DFT results

With rev-vdW-DF2, we obtain for gold cluster (n = 5) on a monolayer WS₂ support (lowest-energy structure found, unreacted with the surface) (remark: the same calculation in r2SCAN+rVV10 missed its lab check; a cluster changed between flat and heaped in this method; the flat form isn't level) a binding energy per atom against isolated adatoms (positive if bound) of 1.25 eV, an energy to detach one atom as an isolated adatom of 1.25 eV, an energy per atom relative to the bulk metal of 1.29 eV, a binding energy per atom against free atoms (positive if bound) of 2.08 eV and an energy to split into adsorbed clusters of 3 and 2 atoms of 1.28 eV.
With PBEsol ΔSCF on r2SCAN+rVV10 geometries, we obtain for a Xe atom (bonded to Ru of the surface) of reacted XeF2 (split into Xe (on Ru), F (on Al) and F (on Al and Ru)) on clean RuAl(110) slab (1.00 nm⁻² coverage) (remark: its lab check passed, but had no case like this; other products may be lower) a core-level Xe 3d5/2 binding energy (from the Fermi level, calibrated to one measured line) of 670.13 eV.
Calculations on an In atom (neighbours O at 2.05, 2.06, 2.11, 2.19 and 2.27 Å; nearest metal Ga at 3.24 Å; 4.85 Å from the defect) at an O vacancy holding two H (charge +1; as H2; the missing O was bonded to 1 In and 2 Ga; nearest metals Ga at 1.9 Å, Ga at 2.2 Å, In at 2.4 Å, Ga at 3.3 Å and Ga at 3.6 Å) in amorphous indium-gallium oxide (1:5 In:Ga) with r²SCAN (remark: a learned potential made the glass; this form is never the stable one in HSE06) yield a net s spin on the atom (in its PAW sphere) of 0.006 electrons, a net p spin on the atom (in its PAW sphere) of 0.002 electrons and a net d spin on the atom (in its PAW sphere) of 0.000 electrons.
Calculations on Lu-doped tetragonal (P42/nmc) Hf₀.₅Zr₀.₅O₂ with Lu on 6.25% of cation sites and compensating vacancies on 1.56% of O sites (on a (111) polar-phase template at 0% epitaxial strain, in its own energetically favored orientation, one Hf₁₅Zr₁₅Lu₂O₆₃ quasirandom configuration) with r2SCAN+rVV10 (remark: not checked against measurements) yield a mean optical permittivity of 4.88.
With rev-vdW-DF2, we obtain for one Ni atom on suspended single-layer 1H-TaS₂ containing one Ta vacancy (transition-state structure for through-plane migration across the sheet) a deformation energy of the sheet of 0.67 eV.
With GGA-PBEsol, we obtain for a rock-salt MgO supercell with 5 of its 16 Mg atoms replaced by Be (single quasirandom supercell, lattice fixed at its zero-stress parameters, P1 symmetry, a ≤ b ≤ c in pseudocubic notation, single-domain state at 0 K) (remark: the same calculation in r2SCAN+rVV10 missed its lab check; r2SCAN+rVV10 misses the rise in permittivity seen in real (Be,Mg)O films) a mean static permittivity of 11.4, a static permittivity along a of 12.7, a static permittivity along b of 10.2 and a static permittivity along c of 11.4.
Calculations on the Br⁻ + SnH⁺ ion-pair channel of gas-phase SnHBr under electron impact with CCSD(T)//ωB97X-D3(BJ) (remark: not checked against measurements) yield a thermochemical threshold energy at 0 K of 7.31 eV.
Calculations on the gas-phase dissociative ionization e⁻ + TiCpBr → TiCp + Br⁺ + 2 e⁻ with CCSD(T)//ωB97X-D3(BJ) (remark: not checked against measurements; a ground state's spin is unsure) yield a thermochemical threshold energy at 0 K of 16.56 eV.
Calculations on the gas-phase dissociative electron attachment e⁻ + SiH3(OtBu) → SiH3 + OtBu⁻ with r2SCAN-D4//ωB97X-D3(BJ) (remark: not checked against measurements) yield a thermochemical threshold energy at 0 K of 2.69 eV.
Calculations on an O atom (bonded to 1 Ga and 2 Zn; 2.94 Å from the defect) at an O vacancy holding one H (charge -1; as H on metal; the missing O was bonded to 4 Zn; nearest metals Zn at 1.8 Å, Zn at 1.8 Å, Zn at 2.2 Å, Zn at 2.7 Å and Zn at 3.3 Å) in amorphous gallium-zinc oxide (1:5 Ga:Zn) with r²SCAN (remark: such values missed their lab check; a learned potential made the glass; metals trap two of the electrons, and in HSE06 such forms are almost never as stable as charge +1) yield a quadrupole coupling C_Q of ¹⁷O of 4.98 MHz and a field-gradient asymmetry η of 0.75.
With HSE06 on r2SCAN geometries, we obtain for Al-doped Ge (Fd-3m, 8.1×10²⁰ cm⁻³, 1.85 at.% substitutional Al) (regularly spaced neutral dopants, constrained to the pristine r2SCAN cell, no SO coupling, CBM assigned to the L point) (remark: not checked against measurements) a band velocity relative to the undoped band's (corrected for the array's band folding, at the Fermi surface) of 1, a spectral weight kept by the unfolded band (at the Fermi surface) of 96 %, a share of the band on Al (at the Fermi surface) of 2.0 % and a share of the band on the replaced atom before doping (at the Fermi surface) of 1.9 %.
With a collision-limit estimate on r2SCAN-D4//PBE0-D3(BJ), we obtain for the gas-phase reaction AuMe3(SMe2) → AuMe3 + Me2S (remark: not checked against measurements) a log10 of an upper bound on the high-pressure rate constant in s⁻¹ (200 °C) of 5.6, a log10 of an upper bound on the high-pressure rate constant in s⁻¹ (300 °C) of 7.8 and a log10 of an upper bound on the high-pressure rate constant in s⁻¹ (400 °C) of 9.4.